Simulation summary

TiN(100) on InGaAs2(001) [zincblende (100)]
functional: r²SCAN+rVV10
shortest distance across: 2.08 Å
interface dipole: -1.48 eV

Fm-3m Ir2P(100) on Fm-3m TiC(100)
functional: r²SCAN+rVV10
work of separation: 4.04 J/m²
shortest distance across: 2.10 Å
contact potential: 0.509 eV

ML PtTe2 supported on Mg(0001)
functional: r²SCAN+rVV10 with HSE06 band edges
remark: this method failed a lab check: a barrier's change between two contacts, against spectra
electron barrier: 0.845 eV
hole barrier: -0.194 eV

MnGe2 (I4/mcm)
functional: r²SCAN
largest atomic moment: 2.69 μB
magnetisation: 0.00 T
size of the spin polarisation at Fermi level: 0.00 %
lead of parallel spins over the best other order: -17.7 meV per magnetic atom

I4/m Ta4N5(100) on R-3m BaGeF6(11-20)
functional: r²SCAN+rVV10
shortest distance across: 2.16 Å
interface dipole: 0.0493 eV

SrP(10-10)/TaON(111) heterojunction
functional: r²SCAN+rVV10 with HSE06 band edges
valence offset (film less substrate): 2.02 eV
conduction offset (film less substrate): 0.0751 eV

VH2(110) on TiSi2(001) (Fddd), fit 4
functional: r²SCAN+rVV10
work of separation: 3.48 J/m²
shortest distance across: 1.97 Å
contact potential: 0.132 eV

P63/mmc V2AlC(0001) on Cmcm DyCl3(021)
functional: r²SCAN+rVV10 with HSE06 band edges
remark: this method failed a lab check: a barrier's change between two metals on one substrate; 4f levels left out
electron barrier: 0.346 eV
hole barrier: 4.44 eV